First-principles data

LAK gives orthorhombic InS [Pnnm] (started as P21/c) (remark: doubtful: it includes the strain energy of another functional's geometry) a ΔE (vs. Pnnm phase) of 0.08 meV/atom.